Cd6Se5Te [#1], neutral Se vacancy (site 5 of 5), cell size N_atoms = 24 by r2SCAN -> theoretical widest gap in the density of states around E_F 1.111 eV, theoretical gap between the highest occupied and lowest unoccupied levels 1.111 eV
Ba3HfTi2O9 [#25] by rSCAN -> theoretical widest gap in the density of states around E_F 2.530 eV, theoretical gap between the highest occupied and lowest unoccupied levels 2.530 eV
LiSbSe2 [#11] by HSE06 -> theoretical widest gap in the density of states around E_F 0.326 eV, theoretical gap between the highest occupied and lowest unoccupied levels 0.326 eV
ordered Ga0.5Al0.5N [#1], substitutional C impurity at the N site (site 3 of 6), on 1 of 12 sublattice sites by LAK -> theoretical widest gap in the density of states around E_F 2.607 eV, theoretical gap between the highest occupied and lowest unoccupied levels 0.423 eV